DFT results

| compound | symmetry | system | theory | remark | result | measured |
|---|---|---|---|---|---|---|
| Ge2As2Te5 | P-3m1, trigonal | +1.2% biaxial strain in the (0001) plane | r²SCAN+rVV10 | doubtful: the gap is so narrow that the bands may be inverted | hole mass (harmonic mean over directions) 0.126 m_e | - |
| ScGa2AlO6 | R3 | - | r²SCAN | - | hole mass (harmonic mean over directions) 1.898 m_e; shear modulus (Hill average) 101.9 GPa; Young's modulus (Hill average) 264.5 GPa; elastic constant C11 394.3 GPa; elastic constant C12 180.2 GPa | - |
| ordered Hf0.25Zr0.75O2 | I-42m, tetragonal | -1.5% biaxial strain in the (110) plane | r²SCAN | doubtful | hole mass (harmonic mean over directions) 1.531 m_e | - |
| LiAgS | Cmcm, orthorhombic | - | rSCAN | - | hole mass (harmonic mean over directions) 0.929 m_e | - |
| germanium disulfide-II | - | -1% biaxial strain in the (110) plane | PBE+D3(BJ) | - | hole mass (harmonic mean over directions) 0.570 m_e; energy relative to the unstrained cell 0.784 meV/atom; mean in-plane stress, positive in tension -0.529 GPa | - |
| germanium diselenide | I-42d, tetragonal | - | RPBE | doubtful | hole mass (harmonic mean over directions) 0.548 m_e | - |
| GeSiO4 | C2 | -0.75% biaxial strain in the (001) plane | LDA | doubtful | hole mass (harmonic mean over directions) 6.022 m_e | - |
| AgK2I3 | P-3m1, trigonal | - | LDA | - | hole mass (harmonic mean over directions) 0.912 m_e; shear modulus (Hill average) 8.75 GPa; Young's modulus (Hill average) 23.54 GPa; elastic constant C11 35.10 GPa; elastic constant C12 20.85 GPa | - |
| trigonal selenium | P3221, trigonal | - | PBEsol+D3 | doubtful: the gap is so narrow that the bands may be inverted | hole mass (harmonic mean over directions) 0.126 m_e | hole mass 1.4 m_e (trigonal, density-of-states) |
| ordered PbS0.4Se0.4Te0.2 | R-3m, rhombohedral | - | PW91 | doubtful | hole mass (harmonic mean over directions) 0.114 m_e | - |
| AlGa2As3 | Imm2, orthorhombic | +2% biaxial strain in the (001) plane, other dimensions held | GLLB-SC | - | hole mass (harmonic mean over directions) 0.147 m_e | - |
| SnZnLi2Se4 | I-4, tetragonal | +2% biaxial strain in the (001) plane | GGA-PBEsol | - | hole mass (harmonic mean over directions) 0.411 m_e | - |
| PbHfSr2O6 | Fm-3m, cubic | at 1.5 GPa | optB88-vdW | - | hole mass (harmonic mean over directions) 1.285 m_e | - |
| cubic CaTiO3 | Pm-3m | at 3 GPa | GGA-PBEsol | doubtful | hole mass (harmonic mean over directions) 1.120 m_e | - |
| ordered SrHf0.5Ti0.5O3 | Amm2, orthorhombic | +1.5% biaxial strain in the (001) plane | LDA | doubtful | hole mass (harmonic mean over directions) 1.374 m_e | - |
| NaCl-type potassium bromide | - | at 4 GPa | PBE+D3(BJ) | - | hole mass (harmonic mean over directions) 1.048 m_e | - |
| ordered Mg0.5Cd0.5HfO3 | R3, rhombohedral | - | GGA-PBE | - | hole mass (harmonic mean over directions) 1.549 m_e | - |
| PZO | Amm2, orthorhombic | +2% uniaxial strain along [010] | GGA-PBEsol | - | hole mass (harmonic mean over directions) 0.569 m_e | - |
| Zr3Ge3N8 | Imm2 | - | GGA-PBEsol | doubtful | hole mass (harmonic mean over directions) 0.825 m_e | - |
| LuYLa2O6 | Pm, monoclinic | -3.6% uniaxial strain along [010], other dimensions held | GGA-PBE | doubtful | hole mass (harmonic mean over directions) 1.148 m_e; energy relative to the unstrained cell 13.21 meV/atom | - |
| ordered InGa0.5Al0.5O3 | P-6m2, hexagonal | - | r²SCAN | - | hole mass (harmonic mean over directions) 1.998 m_e | - |
| AlB7N8 | Imm2, orthorhombic | - | LDA | doubtful | hole mass (harmonic mean over directions) 1.280 m_e | - |
| SnGeSi2O8 | P2/m | +0.75% biaxial strain in the (001) plane | LDA | - | hole mass (harmonic mean over directions) 1.330 m_e | - |
| γ-tungsten(VI) oxide | - | +2% biaxial strain in the (001) plane | GGA-PBEsol | doubtful | hole mass (harmonic mean over directions) 1.813 m_e | - |
| Si2GeN4 | P21/m, monoclinic | +3.6% shear strain between [100] and [010] | WC | - | hole mass (harmonic mean over directions) 1.080 m_e | - |
| PbCu2O2 | C2/c, monoclinic | +1.12% shear strain between [001] and [010] | GGA-PBEsol | doubtful | hole mass (harmonic mean over directions) 1.343 m_e | - |
| Sn5CdS6 | Pm, monoclinic | - | rVV10 | - | hole mass (harmonic mean over directions) 0.429 m_e | - |
| calcite-type sodium nitrate | - | - | LDA | doubtful | hole mass (harmonic mean over directions) 6.600 m_e | - |
| silica | Fddd, orthorhombic | +1% biaxial strain in the (001) plane | BLYP | - | hole mass (harmonic mean over directions) 2.422 m_e; energy relative to the unstrained cell 1.216 meV/atom; mean in-plane stress, positive in tension 1.173 GPa | - |
| ordered W0.5Mo0.5Te2 | P-6m2, hexagonal | - | LDA | doubtful | hole mass (harmonic mean over directions) 0.542 m_e | - |
| 8H-silicon carbide | - | +1.6% biaxial strain in the (0001) plane | GLLB-SC | - | hole mass (harmonic mean over directions) 0.514 m_e | unstrained SiC (alpha, wurtzite, P63mc): hole mass 1 m_e (300 K) |
| GeSi2O6 | C2, monoclinic | - | SCAN | doubtful | hole mass (harmonic mean over directions) 3.443 m_e | - |